Simulation summary

Formula	Space group	Case	Functional	Remark	Result
h-BN	P63/mmc	at 1 GPa	rev-vdW-DF2	-	dilatation ΔV/V -2.592 %
O₈SnZr₃	R3̄	-	TPSS	-	electron effective mass m* 0.86 mₑ
brookite (O₂Ti)	-	-1.5% biaxial strain in the (100) plane	SevenNet-0 (machine-learned potential)	-	strain-induced change in total energy 3.668 meV per atom; direction-averaged in-plane stress σ_ip (positive for tension) -3.592 GPa
ordered RbCl₀.₆Br₀.₄	Immm	+1% biaxial strain in the (001) plane	DFT-PBEsol	-	atomic volume 37.3 Å3/atom
NiPS₃	-	two-dimensional structure	PBEsol+U	not the ground state	maximum spin magnetic moment on a single atom 1.461 μ_B
CrMoO₆	Amm2	-	DFT-PBEsol	-	electron effective mass m* 0.88 mₑ
Al₃AsNP	P3m1	+0.75% uniaxial strain along [0001]	DFT-PBE	-	atomic volume 18.0 Å3/atom
Cr₇Ta₆	R3̄m	-	TPSS	-	density of states N(E) averaged over approximately E_F ± 0.4 eV 0.896 states/eV per atom